Simulation summary

monoclinic ErMoO₄F [P2₁/c] by r²SCAN => root-mean-square displacement of Er along one axis at 298 K 0.073 Å, root-mean-square displacement of Mo along one axis at 298 K 0.074 Å, root-mean-square displacement of O along one axis at 298 K 0.101 Å, root-mean-square displacement of F along one axis at 298 K 0.104 Å
tetragonal LaNi₂As₂ [P4/nmm] by r²SCAN => root-mean-square displacement of La along one axis at 298 K 0.075 Å, root-mean-square displacement of Ni along one axis at 298 K 0.105 Å, root-mean-square displacement of As along one axis at 298 K 0.079 Å